In2Hf6N (P-3m1)
functional: DFT (r2SCAN)
remark: the magnetic order is undecided
net moment: 0.14 μB/atom

PdMg7Bi16O48 (Fmmm)
functional: r²SCANh
net moment: 0.00 μB/atom

GaCsS2-mC16
functional: r²SCAN+rVV10
net moment: 0.00 μB/atom

W4Zr9B (P63/mmc)
functional: DFT (LDA)
net moment: 0.00 μB/atom

Mo4Y2O15 (P21/c)
functional: r²SCAN+U
net moment: 0.00 μB/atom

AlCo5Fe2 (Pbam)
functional: DFT (r2SCAN)
net moment: 1.74 μB/atom

Hf15CaGe16 (Cm)
functional: DFT (r2SCAN)
net moment: 0.00 μB/atom

La4P2I3 (P-3m1)
functional: r²SCAN+rVV10
net moment: 0.00 μB/atom

Ni2Ce3Ge7 (Cmmm)
functional: DFT (r2SCAN)
net moment: 0.00 μB/atom

SnIn31N32 (Pm-3m)
functional: r²SCANh
net moment: 0.00 μB/atom

WNbO5 (C2/c)
functional: HSEsol
net moment: 0.14 μB/atom

cotunnite (PbCl2) (Pnma)
functional: r²SCAN+rVV10
net moment: 0.00 μB/atom

Ga2CaI6 (P42/m)
functional: r²SCAN+rVV10
net moment: 0.00 μB/atom

SnFeSbO6 (P-31c)
functional: hybrid DFT (HSE06)
net moment: 0.00 μB/atom

Gd12Al20O47S (P1)
functional: DFT (r2SCAN)
remark: the magnetic order is undecided
net moment: 0.17 μB/atom

Co20Ti3B6 (Fm-3m)
functional: DFT-PBEsol
net moment: 0.51 μB/atom
experiment: Co20Ti3B6 (phase not stated): saturation moment per atom = 0.469 μB (4.2 K, at 1.8 T)

AgTmTe2 (P3m1)
functional: r²SCAN+rVV10
remark: 4f moments left out
net moment: 0.00 μB/atom

Sr3LaC2N4F5 (Cm)
functional: DFT (r2SCAN)
net moment: 0.00 μB/atom

BaNbS3 (P63/mmc)
functional: DFT (r2SCAN)
net moment: 0.00 μB/atom

WHf7Ba16O32 (P4/mmm)
functional: PBE0
remark: the magnetic order is undecided
net moment: 0.04 μB/atom

PtAuAsS2 (Cmc21)
functional: DFT (r2SCAN)
net moment: 0.00 μB/atom

Ni2Ba2Si (R-3m)
functional: r²SCAN+rVV10
remark: the magnetic order is undecided
net moment: 0.19 μB/atom

NbY2C2 (C2/c)
functional: DFT (r2SCAN)
net moment: 0.00 μB/atom

GaInN2 (I-42d)
functional: r²SCAN+rVV10
net moment: 0.00 μB/atom

AlCu2La2 (P4/mbm)
functional: r²SCAN+rVV10
net moment: 0.00 μB/atom

Sn7Ti8HgF48 (Fm-3m)
functional: PBE0
net moment: 0.00 μB/atom

Ta4MoS10 (Cmcm)
functional: r²SCAN+rVV10
remark: the magnetic order is undecided
net moment: 0.13 μB/atom

Nb3ZrC4 (Cmmm)
functional: DFT (r2SCAN)
net moment: 0.00 μB/atom

NaZr3Te6 (P-3m1)
functional: r²SCAN+rVV10
net moment: 0.00 μB/atom

MgSc3O (Pm-3m)
functional: DFT (r2SCAN)
net moment: 0.00 μB/atom

SnIn3O6 (R-3)
functional: hybrid DFT (HSE06)
net moment: 0.00 μB/atom

Gd2AsI2 (P-3m1)
functional: r²SCAN+rVV10
remark: the magnetic order is undecided
net moment: 0.00 μB/atom